BaF8Sn2V (P-1, #2) was studied in r²SCAN+U, where its magnetisation equals 0.18 T.
Cu2MgAlS4 (I-42m) was studied in r²SCAN, where its magnetisation equals 0.071 T and its spin polarisation at Fermi level equals -60 %.
Li2NpF8 (I4/mmm) was studied in r²SCAN+U, where its magnetisation equals 0.087 T.
Within r²SCAN, Cu7Nb6 (R-3m, #166) is found to have a magnetisation of 0.14 T and a spin polarisation at Fermi level of -3 %.